DFT results

defect complex of an oxygen vacancy and an added hydrogen atom near the a-La₂O₃/a-SiO₂ heterointerface, 3.1 Å into the amorphous La2O3 from interface 1 by TASK (remark: one site in one model; the glass itself may hold the carrier; the same calculation in HSE06 missed its lab check) -> transition level above valence band of amorphous La2O3 (0/-1) 4.09 eV
O vacancy in the vicinity of the a-HfO₂/a-La₂O₃ interface, 2.3 Å into the amorphous La2O3 from interface 1, at a site bonded to 4 La by r2SCAN (remark: one site in one model; a metastable level in HSE06; the glass itself may hold the carrier; includes a wider rearrangement of the stack; a lower structure may be missing; the same calculation in HSE06 missed its lab check) -> transition level above valence band of amorphous La2O3 (+2/+1) 3.10 eV